r²SCAN run on an extra Zn atom in amorphous Ga2O3, charge +2, mean over cells (remark: not checked against measurements; a learned potential made the glass) finished: migration energy barrier to a distance of 10 Å, referenced to the lowest site = 2.68 eV
PBEsol on r²SCAN geometries run on an extra Co atom in amorphous ZrO2, charge +2, mean over cells (remark: not checked against measurements; a learned potential made the glass; an electronic state is unsure; a lower path may be missing) finished: migration energy barrier to a distance of 10 Å, referenced to the lowest site = 2.39 eV
r²SCAN run on extra Mn atom in organosilicate glass (SiCOH), CH2 bridge fraction 25%, in charge state 0, mean value across supercells (remark: not checked against measurements; the glass is a bond-switching model; a lower path may be missing) finished: migration energy barrier to a distance of 10 Å, referenced to the lowest site = 2.30 eV
HSE06 on r²SCAN geometries run on excess In atom in non-crystalline Y2O3, in charge state +1, mean value across supercells (remark: not checked against measurements; a learned potential made the glass) finished: migration energy barrier to a distance of 10 Å, referenced to the lowest site = 3.86 eV
PBEsol on r²SCAN geometries run on excess Mn atom in non-crystalline HfSiO4, in charge state 0, mean value across supercells (remark: not checked against measurements; a learned potential made the glass; a lower path may be missing) finished: migration energy barrier to a distance of 10 Å, referenced to the lowest site = 1.84 eV
r²SCAN+rVV10 on r²SCAN geometries run on excess Ti atom in non-crystalline HfSiO4, in charge state 0, mean value across supercells (remark: not checked against measurements; a learned potential made the glass; charge or spin leaves the guest in some cells) finished: migration energy barrier to a distance of 10 Å, referenced to the lowest site = 2.09 eV
r²SCAN+rVV10 on r²SCAN geometries run on interstitial La atom in low-density a-SiO2, in charge state +1, mean value across supercells (remark: not checked against measurements; the glass is a bond-switching model; a lower path may be missing; charge or spin leaves the guest in some cells) finished: migration energy barrier to a distance of 10 Å, referenced to the lowest site = 2.90 eV
r²SCAN+rVV10 on r²SCAN geometries run on an extra W atom in amorphous Si3N4, charge 0, mean over cells (remark: not checked against measurements; a learned potential made the glass; the guest binds to a flaw of the glass in some cells; a saddle is unconfirmed; a lower path may be missing; the glass settles at the lowest site, which raises the barrier) finished: migration energy barrier to a distance of 10 Å, referenced to the lowest site = 5.08 eV
DD-PBE0 on r²SCAN geometries run on an extra Ru atom in amorphous SrTiO3, charge +2, mean over cells (remark: not checked against measurements; a learned potential made the glass; a lower path may be missing) finished: migration energy barrier to a distance of 10 Å, referenced to the lowest site = 2.98 eV
HSE06 on r²SCAN geometries run on an extra Ca atom in amorphous Al3O3N, charge +2, mean over cells (remark: not checked against measurements; a learned potential made the glass; the glass settles at the lowest site, which raises the barrier) finished: migration energy barrier to a distance of 10 Å, referenced to the lowest site = 2.98 eV
r²SCAN+rVV10 on r²SCAN geometries run on interstitial Ta in fluorinated silica glass (SiOF) containing 7% F, in charge state +1, mean value across supercells (remark: not checked against measurements; the glass is a bond-switching model; a saddle is unconfirmed; a lower path may be missing; an electronic state is unsure) finished: migration energy barrier to a distance of 10 Å, referenced to the lowest site = 3.56 eV
r²SCAN run on excess Rh atom in non-crystalline Si4O5N2, in charge state 0, mean value across supercells (remark: not checked against measurements; a learned potential made the glass) finished: migration energy barrier to a distance of 10 Å, referenced to the lowest site = 2.71 eV